rock-salt titanium(IV) carbide was studied in PBEsol, where its mean density of states in a window of roughly ±0.2 eV centred on EF equals 0.153 states/eV per atom and its average band velocity magnitude at EF equals 5.618 10⁵ m/s. Within r²SCAN, C54-titanium disilicide (-0.75% uniaxial strain along [100]) is found to have a mean density of states in a window of roughly ±0.2 eV centred on EF of 0.353 states/eV per atom.